Calculations on Ba2SrO(O2)2 (I4/mmm) with r²SCAN, of the electrons alone, at long wavelengths yield a birefringence magnitude of 0.097 and a refr. index of 1.870.

With r2SCAN meta-GGA, we obtain for Zr2TlC (P6_3/mmc) a volume per atom of 18.6 A^3/atom.

With HSE06 hybrid DFT, we obtain for MgGaCrO4 (Imma) a theoretical energy band gap of 4.92 eV.

With r2SCAN meta-GGA, we obtain for Ta9Au2 (I4/mmm) a calculated density of 17.14 g cm⁻³, a decomposition energy (negative if stable) of 16 meV/atom, an atomization energy per atom of 7.15 eV per atom and a Fermi-level density of states of 0.95 per eV per atom.

With r2SCAN meta-GGA, we obtain for the (0001) surface of LaOI (R-3m) a valence band maximum below the vacuum level of 6.67 eV.

Calculations on Sr13Ca27Al2P28 (P3) with LAK yield a volume per atom of 28.6 A^3/atom.

With r²SCAN+rVV10, we obtain for K2Li6ThTe6 (R-3) a volume per atom of 28.5 A^3/atom.

With r²SCAN+rVV10, we obtain for the (001) surface plane of Sc5Se6S2 (P2_1) a valence band maximum below the vacuum level of 5.69 eV.

Calculations on Ti4TaC4 (I4/m) with r2SCAN meta-GGA yield a shear modulus μ of 161 GPa and an E-modulus of 391 GPa.

With r²SCAN+U, we obtain for Al3VO6 (C2) a net magnetization of 0.00 μ_B/atom.

Calculations on the (041) surface plane of Ir2CuB (Cmcm) with r2SCAN meta-GGA yield a workfunction of 5.01 eV.

Calculations on Se_Br in CuAlBr4 (Pna2_1) with the study of a defect (r²SCAN+rVV10, against HSE06's band edges) yield an acceptor-related emission peak energy of 1.83 eV and a defect formation energy for a midgap Fermi level, minimized over the allowed atomic chemical potentials of 0.94 eV.

With HSE06 with spin-orbit coupling where it matters, over all directions, we obtain for PoO(TeO3) (Ima2) a conduction-band effective mass of 0.66 m_e.

With r2SCAN meta-GGA, we obtain for Sr5Bi2O2 (Pbam) a net magnetization of 0.00 μ_B/atom.

Calculations on KTlIn2Se4 (P4/mcc) with r²SCAN+rVV10 yield a calculated density of 5.86 g cm⁻³, a decomposition energy (negative if stable) of 1 meV/atom and an atomization energy per atom of 3.30 eV per atom.

Calculations on Zr2TiN4 (Pnma) with r2SCAN meta-GGA yield a ΔEf of -1.72 eV per atom.

With r2SCAN meta-GGA, we obtain for the (131) surface plane of Na3Mg2SbO6 (C2/m) (remark: on (131), nearest to O) a r2SCAN H2(g) dissociative chemisorption barrier of 0.28 eV, a r2SCAN E_act for H2_ads dissociation of 0.35 eV and a H2 dissociation TS energy (r2SCAN) of 0.28 eV.

Calculations on the (2-12) surface plane of SnGe5 (P-1) with r²SCAN+rVV10 yield a surface energy σ of 1.19 J/m^2.

Calculations on Cs3NdO3 (C2/m) with r²SCAN+rVV10 yield a volume per atom of 27.4 A^3/atom.

Calculations on the (110) surface of LiPd2Al (Fm-3m) (sites: 2) with the study of adsorption in the RPA (on RPBE's orbitals and structures) yield a RPA energy of atop CO relative to its most stable non-atop site of 0.05 eV.

Calculations on the (001) surface plane of CsTeO3F (P2_1/c) with r²SCAN+rVV10 yield a valence band maximum below the vacuum level of 6.35 eV.

Calculations on Sr2PaN3 (C2/m) with r2SCAN meta-GGA yield a ΔEf of -1.50 eV per atom.

With the study of adsorption in HSE06+D4 (starting from r²SCAN's structures), we obtain for the (313) surface of Pd6PtAu2Cd9 (Cmmm) a hydrogen adsorption energy E_ads at the HSE06-D4 level of -0.38 eV, a sulfur adsorption energy E_ads at the HSE06-D4 level of -1.04 eV and a HSE06-D4 adsorption energy of H relative to that of S of 0.66 eV.

Calculations on Cu3Be2B3Te8 (P2221) with r²SCAN+rVV10 yield a volume per atom of 21.7 A^3/atom.

With r2SCAN meta-GGA, we obtain for Lu2TaC2Sb (P6_3/mmc) a ΔEf of -0.79 eV per atom.

With r2SCAN meta-GGA, we obtain for the (10-10) surface plane of Na3SrNb4O12 (R-3c) a surface energy σ of 1.23 J/m^2.

Calculations on Be2GaGeSiN5 (C222_1) with DD-RSH-CAM with spin-orbit coupling yield a theoretical energy band gap of 5.36 eV.

With r2SCAN meta-GGA, we obtain for WMo2GaSi5 (P1) a ΔEf of -0.35 eV per atom.

Calculations on CuAuGa (P-62m) with r2SCAN meta-GGA yield a shear modulus μ of 23 GPa and an E-modulus of 64 GPa.

Calculations on the (10-13) surface plane of Sc4AlZrN4 (P6_3/mmc) with r²SCAN+rVV10 yield a surface energy σ of 2.25 J/m^2.

With r2SCAN meta-GGA, we obtain for Nb8Au3N4 (R3m) a volume per atom of 14.6 A^3/atom.

Calculations on Zn2Be3Te5 (Cmc2_1) with r2SCAN meta-GGA yield a K0 of 55 GPa.